r2SCAN predicts that K2BiPuO6 (Fm-3m, #225) has an energy above hull of 2 meV/atom, a cohesive energy of 4.50 eV/atom, a density of 6.53 g/cm³ and a formation energy with spin-orbit coupling of -2.082 eV/atom.
r2SCAN predicts that ScPd6Ga (Cmmm, #65) has an energy of formation of -0.67 eV/atom.
r2SCAN predicts that YbRh3B2 (P6/mmm, #191) has a shear modulus of 113 GPa, a Young's modulus of 288 GPa, a Poisson ratio of 0.28, a density of 10.7 g/cm³, a hydrostatic bulk modulus of 215 GPa and a universal anisotropy index of 0.04.
r2SCAN predicts that Mn3Al4Si2 (C2, #5) has a states at the Fermi level per eV per atom of its element (Mn 3d) of 0.97, a states at the Fermi level per eV per atom of its element (Al 3p) of 0.10 and a states at the Fermi level per eV per atom of its element (Si 3p) of 0.067.